Calculated properties

Formula	Space group	System	Functional	Remark	Result
Si	-	substitutional Co, ground-state structure at each charge state q	HSE06	a charge isn't stable at this strain	change in formation energy at -2% biaxial strain in the (001) plane in the most favourable orientation (charge -2, Fermi level at the valence band top) -224 meV; change in formation energy at +2% biaxial strain in the (001) plane in the most favourable orientation (charge -2, Fermi level at the valence band top) -358 meV
zinc-blende Si0.5Ge0.5	-	Pd-for-Si substitution, atomically ordered alloy, global-minimum geometry for each charge state q	HSE06	a charge isn't stable at this strain; not checked against measurements	change in formation energy at -2% biaxial strain in the (001) plane in the most favourable orientation (charge +1, Fermi level at the valence band top) -71 meV
GaP	-	Mg-for-Ga substitution neighboring interstitial H, ground-state structure at each charge state q	HSE06	it may have changed its form; not checked against measurements	change in formation energy at -2% biaxial strain in the (001) plane in the most favourable orientation (charge 0) 126 meV; change in formation energy at +2% biaxial strain in the (001) plane in the most favourable orientation (charge 0) -221 meV; change in formation energy at -1% strain under uniaxial stress along [110] in the most favourable orientation (charge 0) 21 meV
cubic diamond (C)	-	divacancy (V2), ground-state structure at each charge state q	HSE06	the spin is unsure; it may have changed its form	change in formation energy at -2% biaxial strain in the (001) plane in the most favourable orientation (charge 0) -533 meV
3C-SiC	-	N-for-C substitution neighboring a C vacancy, ground-state structure at each charge state q	HSE06	a charge isn't stable at this strain; not checked against measurements	change in formation energy at -2% biaxial strain in the (001) plane in the most favourable orientation (charge 0) -213 meV; change in formation energy at +2% biaxial strain in the (001) plane in the most favourable orientation (charge 0) 20 meV
zinc-blende InP	F-43m	Li on In's site, in its lowest form at each charge	HSE06	it may have changed its form	change in formation energy at -2% biaxial strain in the (001) plane in the most favourable orientation (charge -1, Fermi level at the valence band top) -172 meV